Computed values

At the DFT-r2SCAN level, Zn6Ga2Al [P-1] shows a formation energy of 0.06 eV atom⁻¹.

According to DFT-r2SCAN, T1-phase NaNbO3 [Cmcm] has a formation energy of -2.73 eV atom⁻¹. Measurements on NaNbO3 (Pbcm) find a formation enthalpy of -1315.9 kJ/mol (298 K).

At the r²SCAN+rVV10 level, indium aluminum telluride (InAl4Te7) [Pmn2_1, #31] shows a formation energy of -0.44 eV atom⁻¹.

At the DFT-r2SCAN level, the Zr-Mn-Al compound Zr3Mn8Al [P3m1, #156] shows a formation energy of -0.16 eV atom⁻¹.

At the DFT-r2SCAN level, CaBa3Sb2O9 [P-3m1, #164] shows a formation energy of -2.58 eV atom⁻¹.

At the r²SCAN+U level, indium chromium tungsten oxide (In2CrWO8) [Cmmm, #65] shows a formation energy of -1.99 eV atom⁻¹.

At the DFT-r2SCAN level, cerium promethium samarium nitride (Ce2PmSmN4) [P2/m, #10] shows a formation energy of -1.72 eV atom⁻¹.

At the r²SCAN+rVV10 level, strontium scandium arsenide (SrScAs) [P4/nmm, #129] shows a formation energy of -1.05 eV atom⁻¹.